Within DFT-r2SCAN, gallium selenide (Ga6Se7) (P2_1/m, no. 11) is found to have a shear modulus of 13 GPa and a Young's modulus of 32 GPa.
sodium samarium sulfide (NaSmS2) (R-3m, no. 166) was studied in DFT-r2SCAN, where its electronic permittivity by r2SCAN equals 4.90.
ZrSeS (P3m1, no. 156) was studied in Boltzmann equation in r²SCAN+D4, where its share of the lattice thermal conductivity that is tunnelling between modes at 300 K by the Boltzmann equation in r2SCAN equals 0.86 %, its mean lattice thermal conductivity at 300 K by the Boltzmann equation in r2SCAN equals 8.61 W/(m K), its mean width of the phonons, as a share of their frequency, in r2SCAN with dispersion forces at 300 K equals 2.5 %, its lattice thermal conductivity in its worst direction at 300 K by the Boltzmann equation in r2SCAN equals 1.92 W/(m K) and its ratio of the lattice thermal conductivity in r2SCAN with dispersion forces at 300 K in the best direction to that in the worst equals 6.21.
Within r²SCAN+DMFT at 600 K with no U on the anions, paramagnetic, at long wavelengths, CaLaCrTiO6 (Pc) is found to have a long-wave refractive index by DMFT of 2.257.
Within r²SCANh, ordered Mg0.5Cd0.5Se (P-4m2, no. 115) is found to have a volume of 27.4 Å³ per atom.
Within r²SCAN, from the optical spectrum, MgNi2Sb (Fm-3m) is found to have a plasma energy of the free electrons of 5.72 eV.
cobalt gallium germanide (Co4Ga3Ge) (R3, no. 146) was studied in DFT-r2SCAN, where its magnetic moment equals 0.40 μB per atom.
hexagonal ZrP was studied in DFT-r2SCAN, where its phonon-limited resistivity at 300 K along the best direction in r2SCAN, with any correction for spin-orbit coupling equals 24.99 μΩ cm.
Within r²SCAN, harmonic, CaAl2Si2-type BaMg2As2 (P-3m1) is found to have a lowest optical phonon at Γ (negative if imaginary) by r2SCAN of 91 cm⁻¹, a highest phonon at Γ without the LO shift by r2SCAN of 275 cm⁻¹, a lowest phonon among the waves that double the cell (negative if imaginary) by r2SCAN of 55 cm⁻¹, a most imaginary phonon (negative, or 0 if there is none) by r2SCAN of 0 cm⁻¹, a top of the phonon spectrum by r2SCAN of 304 cm⁻¹ and a mean phonon frequency by r2SCAN of 165 cm⁻¹.
Within r²SCAN, with independent particles, Hf5VSi4 (P4/m) is found to have a film's extinction coefficient k at 193 nm of 2.23, a film's refractive index n at 193 nm of 2.08 and a thickness for an optical density of 3 at 193 nm of 47 nm.
The (11-20) surface of K6PbSe4 (P63mc) was studied in r²SCAN+rVV10, where its surface energy equals 0.32 J/m².
As2Te2S (R-3m, no. 166) was studied in DFT-HSE06, where its computed least direct gap equals 1.09 eV.
Within DFT-r2SCAN, the (010) layered perovskite Sr2Nb2O7 surface (Cmc2_1, no. 36) is found to have a surface energy of 0.46 J/m².
CuHgTeI (Pna2_1, no. 33) was studied in DFT-r2SCAN, where its computed band gap equals 0.98 eV.
Within r²SCAN+rVV10, HfPtSn (F-43m) is found to have a density of 12.93 g/cm³, an energy above competing phases of -221 meV/atom and a cohesive energy of 6.51 eV/atom.
Measurements on LuVO4 (I41/amd) find a thermal conductivity of 9.77 W/(m K) (zircon type, along c) and a thermal conductivity of 8 W/(m K) (single crystal, along c, undoped, approximate literature average). Within DFT-HSE06, zircon-type LuVO4 (I41/amd) is found to have a lattice thermal conductivity along a at 300 K by the Boltzmann equation in HSE06 of 5.96 W/(m K), a lattice thermal conductivity along b at 300 K by the Boltzmann equation in HSE06 of 5.96 W/(m K), a lattice thermal conductivity along c at 300 K by the Boltzmann equation in HSE06 of 7.39 W/(m K), a free path beyond which half of the heat is carried at 300 K by the Boltzmann equation in HSE06 of 25.6 nm, a mean lattice thermal conductivity with one isotope of each element at 300 K by the Boltzmann equation in HSE06 of 6.44 W/(m K) and a share of the heat-carrying phonons' scattering that is by four-phonon collisions at 300 K by the Boltzmann equation in HSE06 of 7.1 %.